PBEsol predicts that tetragonal Fe7PtPd6 (space group P4/mmm) has a density of states within about 0.4 eV of the Fermi level of 0.743 states/eV per atom, a spin polarisation near the Fermi level of -56.57 % and a largest spin moment on one atom of 2.901 μB.

LDA gives hexagonal Cu2AsCl (space group P-6m2) (under 8 GPa pressure) a density of states within about 0.4 eV of the Fermi level of 0.269 states/eV per atom.

PBEsol gives Ti3NbCo8 (space group R3m) a density of states within about 0.4 eV of the Fermi level of 1.411 states/eV per atom.

LDA predicts that rhombohedral NbCu5 (space group R-3c) has a density of states within about 0.4 eV of the Fermi level of 0.550 states/eV per atom.

SCAN gives Ta3AlC2 MAX phase a density of states within about 0.4 eV of the Fermi level of 0.177 states/eV per atom.

LDA predicts that orthorhombic ScB5P6 (space group Amm2) (in the unit cell of AlB5P6) has a density of states within about 0.4 eV of the Fermi level of 0.175 states/eV per atom.

r2SCAN gives trigonal La2MgIn9 (space group P-3m1) (biaxial ε_∥ = +1.5%, (0001) plane) a density of states within about 0.4 eV of the Fermi level of 0.489 states/eV per atom, an energy relative to the unstrained cell of 4.202 meV/atom and a mean in-plane stress, positive in tension of 1.530 GPa.

LDA (VWN) predicts that Chevrel-phase Mo6AgS8 (remark: doubtful) has a density of states within about 0.4 eV of the Fermi level of 0.533 states/eV per atom.

PBE predicts that monoclinic Cd3S2Se (space group P2/m) has a density of states within about 0.4 eV of the Fermi level of 0.090 states/eV per atom.

LDA predicts that monoclinic Ti4CoNi3Si4 (space group Pm) (biaxial ε_∥ = -1%, (001) plane) has a density of states within about 0.4 eV of the Fermi level of 0.575 states/eV per atom, an energy relative to the unstrained cell of 2.526 meV/atom and a mean in-plane stress, positive in tension of -3.535 GPa.

PBEsol gives FePtMn6 (space group Cmcm) (remark: doubtful) a density of states within about 0.4 eV of the Fermi level of 0.981 states/eV per atom, a spin polarisation near the Fermi level of 3.00 % and a largest spin moment on one atom of 2.341 μB.

rev-vdW-DF2 gives Ti2S3Te (space group P3m1) (remark: doubtful) a density of states within about 0.4 eV of the Fermi level of 0.639 states/eV per atom.

PBE predicts that hexagonal HfAl (space group P-6m2) has a density of states within about 0.4 eV of the Fermi level of 0.942 states/eV per atom.

optB88-vdW predicts that trigonal Ag5Cu2Al5 (space group P3m1) (remark: doubtful) has a density of states within about 0.4 eV of the Fermi level of 0.349 states/eV per atom.

r2SCAN predicts that orthorhombic HfZrNb2O8 (space group Pmm2) ((001)-plane biaxial strain: +2.25%, cell clamped out of plane) (remark: doubtful: the average over energy may be far from the value at the Fermi level itself, and can even change the other way) has a density of states within about 0.4 eV of the Fermi level of 0.494 states/eV per atom.

PBEsol gives rhombohedral WMoCrN3 (space group R32) a density of states within about 0.4 eV of the Fermi level of 0.617 states/eV per atom, a spin polarisation near the Fermi level of 18.46 % and a largest spin moment on one atom of 1.446 μB.